Simulation summary

| formula | system | method | remark | charge state of lowest formation energy with E_F at the silicon valence band edge [e] | q at E_F = E_CBM of Si [e] |
|---|---|---|---|---|---|
| Pt_Si–H complex near the SiO2/Si(001) interface (model 3) | in the silicon, 3.4 Å away from interface 1 | TASK | one site in one model; shallow levels aren't counted; the passivant doesn't stay bonded at the defect | 1 | -1 |
| single Si vacancy in the near-interface region of Si3N4 on (001)-oriented Si | 2.5 Å into the Si from interface 1, Si coordination 4 | HSE06 | one site in one model; shallow levels aren't counted; includes a wider rearrangement of the stack; the carrier is trapped on other atoms nearby; its rebonding leaves an atom further out short of a bond | 1 | -2 |
| P on Si's site with added H near the interface of Si2N2O on Si(001) | 3.5 Å into the Si from interface 1 | r²SCAN | one site in one model; shallow levels aren't counted | 2 | 1 |
| interstitial H near the interfaces of HfO2 over SiO2 on Si(110) | upper (110) Si/SiO2 face, interface 1, 6.5 Å into Si, bonded to 2 Si (charge +1) or 1 Si (charge -1) | HISS | one site in one model; shallow levels aren't counted | 1 | -1 |